Simulation summary

When a V_O–H complex near the m-HfO₂(001)/a-SiO₂ interface (5.9 Å into the monoclinic HfO2 from interface 1) is calculated with DFT (r2SCAN) (remark: one site in one model; includes a wider rearrangement of the stack; its depth differs with its charge; not checked against measurements), the binding energy (positive if bound) relative to a free H atom (charge -1 before and after) is 2.98 eV and the binding energy (positive if bound) relative to a free H atom (Fermi level at the CBM of monoclinic HfO2) is 2.98 eV.

When B on C's site with added H near the interface of SiO2 on the polar faces of 4H-SiC (1.3 Å into the 4H-SiC from interface 1, the Si face, (0001), of 4H-SiC against SiO2) is calculated with hybrid DFT (HSE06) (remark: one site in one model; includes a wider rearrangement of the stack; its depth differs with its charge; not checked against measurements), the binding energy (positive if bound) relative to a free H atom (charge +1 before and after) is 4.19 eV.